| Crystal | Symmetry | Theory | Average electron effective mass [m0] |
|---|---|---|---|
| Zr2SnSrO6 | Pmm2, no. 25 | PW91 | 0.78 |